r2SCAN gives a P_{Ga} center in zinc-blende GaP (F-43m) (charge state +2) (remark: such values missed their lab check, which had only other elements) a P 2p E_B(defective) − E_B(pristine) in the initial-state picture for an atom 0.0 Å from the defect centre of 3.63 eV, an initial-state P 2p core-level binding-energy shift relative to the perfect crystal, averaged over 4 atoms 2.2 Å from the defect center of 1.51 eV and an initial-state Ga 2p core-level binding-energy shift relative to the perfect crystal, averaged over 11 atoms 3.9 Å from the defect center of 0.71 eV.